DFT results

Compound, System, Theory, Remark, ⁶⁷Zn quadrupolar coupling constant C_Q [MHz]
low-density a-InGaZnO₄ (ρ = 5.24 g/cm³), "Zn atom (bonded to 4 O; 2.98 Å from the defect) at interstitial H (charge -1; as a hydroxyl; nearest metals Ga at 2.6 Å, In at 2.7 Å, In at 2.7 Å, In at 2.9 Å and Zn at 3.0 Å)", HSE06 on r²SCAN geometries, "such values missed their lab check; a learned potential made the glass; metals trap two of the electrons, and in HSE06 such forms are almost never as stable as charge +1; includes a lasting rearrangement of the glass", -29.9